| Crystal | Symmetry | Method | Heat of formation [eV/atom] |
|---|---|---|---|
| InNaF4 | P3, #143 | DFT-r2SCAN | -2.9 |